Calculated properties

Calculations on VTiO3 (space group R3c) with r²SCAN yield a maximum magnetic moment on an individual atom of 1.76 μB, a saturation magnetic polarisation Js of 0.00 T and a FM stabilisation energy against the most favourable competing order of -116 meV per magnetic atom.
Calculations on ScMnBi2O6 (space group C2/c) with HSE06 yield a maximum magnetic moment on an individual atom of 3.32 μB, a saturation magnetic polarisation Js of 0.00 T and a FM stabilisation energy against the most favourable competing order of -1 meV per magnetic atom.
Calculations on In7PdAs8S32 (space group C2) with r²SCAN+rVV10 (remark: the magnetic order is undecided) yield a maximum magnetic moment on an individual atom of 0.33 μB, a saturation magnetic polarisation Js of 0.01 T and a FM stabilisation energy against the most favourable competing order of 0.0 meV per magnetic atom.
With r²SCAN, we obtain for PuPdAl (space group Imma) a maximum magnetic moment on an individual atom of 5.03 μB, a saturation magnetic polarisation Js of 0.00 T, an absolute spin polarisation at the Fermi level of 0.00 % and a FM stabilisation energy against the most favourable competing order of -17 meV per magnetic atom.
Calculations on CoV3Hf2 (space group P6_3/mmc) with r²SCAN yield a maximum magnetic moment on an individual atom of 0.63 μB, a saturation magnetic polarisation Js of 0.03 T, an absolute spin polarisation at the Fermi level of 8 % and a FM stabilisation energy against the most favourable competing order of 10 meV per magnetic atom.
With r²SCAN+U, we obtain for Tl2MoF5 (space group C2/c) a maximum magnetic moment on an individual atom of 1.73 μB, a saturation magnetic polarisation Js of 0.00 T and a FM stabilisation energy against the most favourable competing order of -4 meV per magnetic atom.
With r²SCAN, we obtain for NbGa3Hg8Cu4S16 (space group I-4) a maximum magnetic moment on an individual atom of 0.89 μB, a saturation magnetic polarisation Js of 0.00 T and a FM stabilisation energy against the most favourable competing order of -16 meV per magnetic atom.
With r²SCAN, we obtain for LaCo10Ga3 (space group Fmm2) a maximum magnetic moment on an individual atom of 1.98 μB, a saturation magnetic polarisation Js of 0.96 T, an absolute spin polarisation at the Fermi level of 44 % and a FM stabilisation energy against the most favourable competing order of 22 meV per magnetic atom.